Calculated properties

With GGA-PBEsol, we obtain for B₇As₂Sb₅ in R3m, #160 (remark: without LO-TO splitting) a top zone-centre optical mode of 664 cm-1.
With GGA-PBEsol, we obtain for TiLaBN in P4/nmm, #129 (remark: without LO-TO splitting) a top zone-centre optical mode of 1065 cm-1.
Calculations on NH₄At in Imm2, #44 (+2% biaxial strain in (001), no Poisson relaxation) with GGA-PBEsol (remark: without LO-TO splitting) yield a top zone-centre optical mode of 3271 cm-1.
Calculations on CoHf₄ in I4/m, #87 (under 6 GPa pressure) with GGA-PBEsol (remark: without LO-TO splitting) yield a top zone-centre optical mode of 174 cm-1.
Calculations on cubic perovskite potassium trifluorozincate (under 20 GPa pressure) with GGA-PBEsol (remark: without LO-TO splitting) yield a top zone-centre optical mode of 608 cm-1. In the lab, KZnF3 (cubic perovskite, Pm-3m) at ambient pressure shows a highest zone-centre phonon of 440 cm⁻¹ (highest of three infrared-active f1u modes, infrared absorption).
With GGA-PBEsol, we obtain for ordered Si₀.₅Ge₀.₅O₂ in P1, #1 (remark: without LO-TO splitting) a top zone-centre optical mode of 1086 cm-1.
Calculations on Cu₄Cd₄As₃P in I4mm, #107 with r²SCAN (remark: without LO-TO splitting) yield a top zone-centre optical mode of 282 cm-1.
Calculations on GaCu₂BS₄ in I4̄, #82 (ε = +4.5% along [100], all other strain components zero) with HSE (remark: without LO-TO splitting) yield a top zone-centre optical mode of 613 cm-1.
Calculations on CaMg2Bi2 in P-3m1 (-0.75% biaxial strain in the (0001) plane) with GGA-PBEsol (remark: without LO-TO splitting) yield a top zone-centre optical mode of 235 cm-1.
With GGA-PBEsol, we obtain for In₂S₂Te in I4₁md, #109 (remark: without LO-TO splitting) a top zone-centre optical mode of 335 cm-1.
With PET-OMat-S (machine-learned potential), we obtain for MgHgCd₂S₄ in Pmm2, #25 (remark: without LO-TO splitting) a top zone-centre optical mode of 327 cm-1.
With optB88-vdW, we obtain for TlCs₃F₄ in R3m, #160 (remark: without LO-TO splitting) a top zone-centre optical mode of 177 cm-1.
With r²SCAN, we obtain for Pb₄SeS₂Te in Pmmm, #47 (remark: without LO-TO splitting) a top zone-centre optical mode of 198 cm-1.
Calculations on ordered ZnS₀.₂Te₀.₈ in R3m, #160 with HSE (remark: without LO-TO splitting) yield a top zone-centre optical mode of 305 cm-1.
With GGA-PBEsol, we obtain for Zr₂LaN₃ in I4/mmm, #139 (remark: without LO-TO splitting) a top zone-centre optical mode of 527 cm-1.
With PET-OMAD-S (machine-learned potential), we obtain for CuPtNb in P6̄m2, #187 (remark: without LO-TO splitting) a top zone-centre optical mode of 244 cm-1.